- IrCl(CO)₃* + Zn* → Ir(CO)₃* + ZnCl* on Ir(111) (15.5 Zn/nm² precoverage), 1.03 nm² cell: harmonic transition-state theory on RPBE//rev-vdW-DF2 (remark: it may split as it lands; the barrier may be too low, as DFT didn't follow the whole path; DFT didn't follow the whole path; may be too fast, as any rise to the separated fragments isn't counted) log10 of the forward rate constant in s⁻¹ (200 °C, per site at unit coverages) 13.0, log10 of the forward rate constant in s⁻¹ (300 °C, per site at unit coverages) 13.1, log10 of the forward rate constant in s⁻¹ (400 °C, per site at unit coverages) 13.1
- elementary step Al(CH₃)₃* → Al(CH₃)₂* + CH₃* on Ru(0001) at an F precoverage of 11.8 nm⁻², 1.02 nm² cell: harmonic transition-state theory on RPBE//rev-vdW-DF2 (remark: it may split as it lands; no saddle, as the path falls straight to the products; may be too fast, as any rise to the separated fragments isn't counted; the reactant is unbound in this method, so this means little) log10 of the forward rate constant in s⁻¹ (200 °C) 13.0, log10 of the forward rate constant in s⁻¹ (300 °C) 13.1, log10 of the forward rate constant in s⁻¹ (400 °C) 13.1
- reaction MoO2(acac)2* → MoO2(acac)* + acac* on Mo(110) precovered with 9.1 NH per nm², 1.75 nm² cell, acac: acetylacetonate: harmonic transition-state theory on optB88-vdW//rev-vdW-DF2 (remark: the same calculation in rev-vdW-DF2 missed its lab check on clean surfaces' barriers; the layer rearranges into a higher form than its reference, and a lower one may exist; the layer has a lower arrangement that the search missed; the barrier may be too high, as the path starts above the reactants' lowest state; only an estimate, as no saddle converged; may be too fast, as any rise to the separated fragments isn't counted) log10 of the forward rate constant in s⁻¹ (200 °C) -10.4, log10 of the forward rate constant in s⁻¹ (300 °C) -6.1, log10 of the forward rate constant in s⁻¹ (400 °C) -3.0
- reaction Rh(C2H4)2(acac)* + O* → Rh(CH3C(O)CHC(CH2)O)(C2H4)2* + OH* on Rh(111) precovered with 7.6 O per nm², 1.57 nm² cell, acac: acetylacetonate: harmonic transition-state theory on RPBE//rev-vdW-DF2 (remark: the layer has a lower arrangement that the search missed; the layer rearranges into a higher form than its reference, and a lower one may exist; the search may have missed a lower arrangement of the layer; may be too fast, as any rise to the separated fragments isn't counted) log10 of the forward rate constant in s⁻¹ (200 °C, per site at unit coverages) -12.5, log10 of the forward rate constant in s⁻¹ (300 °C, per site at unit coverages) -8.4, log10 of the forward rate constant in s⁻¹ (400 °C, per site at unit coverages) -5.5